DFT results

FeCo8S8 in Fm-3m, neutral Co-on-S antisite (5-fold site), 34-atom cell, from the pure elements by MACE-MPA-0 (machine-learned potential) -> formation energy 3.32 eV
PPd8Zn2 in P4/mmm, #123, neutral Zn monovacancy, 44-atom supercell, elemental reference states by MACE-MPA-0 (machine-learned potential) -> formation energy 2.51 eV